Simulation summary

Crystal	Symmetry	Functional	Result
monoclinic La<sub>6</sub>CO<sub>2</sub>N<sub>2</sub>	C2/m	DFT (r2SCAN)	average La Bader charge 1.46 e; average C Bader charge -2.02 e; average O Bader charge -1.47 e; average N Bader charge -1.83 e
trigonal Y<sub>6</sub>Ge<sub>3</sub>S<sub>14</sub>	P3	DFT (r2SCAN)	average Y Bader charge 2.06 e; average Ge Bader charge 1.23 e; average S Bader charge -1.14 e
Li3CuO2	Ibam	DFT (r2SCAN)	average Li Bader charge 0.88 e; average Cu Bader charge 0.39 e; average O Bader charge -1.51 e
RbBaVS4	P21/m	r2SCAN+rVV10	average Rb Bader charge 0.84 e; average Ba Bader charge 1.49 e; average V Bader charge 1.60 e; average S Bader charge -0.98 e
YMo2Ga2	I4/mmm	DFT (r2SCAN)	average Y Bader charge 1.65 e; average Mo Bader charge 0.02 e; average Ga Bader charge -0.85 e
tetragonal La<sub>2</sub>Ir<sub>4</sub>InAs<sub>3</sub>	P-4m2	DFT (r2SCAN)	average La Bader charge 1.61 e; average Ir Bader charge -0.84 e; average In Bader charge 0.62 e; average As Bader charge -0.16 e
monoclinic BaAu<sub>2</sub>GeSe<sub>2</sub>S<sub>2</sub>	C2	r2SCAN+rVV10	average Ba Bader charge 1.55 e; average Au Bader charge 0.02 e; average Ge Bader charge 1.20 e; average Se Bader charge -0.61 e; average S Bader charge -0.79 e
YRuSn	P-62m	DFT (r2SCAN)	average Y Bader charge 1.62 e; average Ru Bader charge -1.41 e; average Sn Bader charge -0.21 e
monoclinic Sc<sub>6</sub>GaAs<sub>2</sub>S<sub>3</sub>	C2/m	DFT (r2SCAN)	average Sc Bader charge 1.63 e; average Ga Bader charge -1.71 e; average As Bader charge -1.76 e; average S Bader charge -1.53 e
LaNiSn3	Cmmm	DFT (r2SCAN)	average La Bader charge 1.44 e; average Ni Bader charge -0.59 e; average Sn Bader charge -0.28 e
rhombohedral La<sub>3</sub>Ni<sub>2</sub>Ga<sub>7</sub>	R-3m	DFT (r2SCAN)	average La Bader charge 1.25 e; average Ni Bader charge -0.50 e; average Ga Bader charge -0.39 e
Sr2CaO3	P-3m1	DFT (r2SCAN)	average Sr Bader charge 1.52 e; average Ca Bader charge 1.54 e; average O Bader charge -1.53 e